DFT results

Q: What does r2SCAN give for ordered V2In0.5Al0.5 (P4/mmm)?
A: The nearest neighbours (V–V) is 2.55 Å, the nearest neighbours (V–Al) is 2.72 Å and the nearest neighbours (V–In) is 2.88 Å.

Task: estimate the r2SCAN+rVV10 result for PuThNa2Se4 (P2/m).
Answer: nearest neighbours (Th–Se) 2.91 Å, nearest neighbours (Pu–Se) 2.97 Å and nearest neighbours (Na–Se) 2.99 Å

Task: estimate the r2SCAN+rVV10 result for AuYSrSe3 (Cmcm).
Answer: nearest neighbours (Au–Se) 2.58 Å, nearest neighbours (Y–Se) 2.91 Å and nearest neighbours (Sr–Se) 3.09 Å

Q: What does r2SCAN+rVV10 give for InMnLaSe3 (Pnma)?
A: The nearest neighbours (Mn–Se) is 2.48 Å, the nearest neighbours (In–Se) is 3.01 Å and the nearest neighbours (La–Se) is 3.01 Å.